First-principles data

Calculations on FeCoMn (Pnma, no. 62) (+1% uniaxial strain along [010]) with HSE06 yield an average volume per atom of 10 Å³ per atom.

With PET-MAD-S 1.6 (machine-learned potential), we obtain for MgCdZn₅O₇ (R3m, no. 160) (at 2.5 GPa) an average volume per atom of 12 Å³ per atom.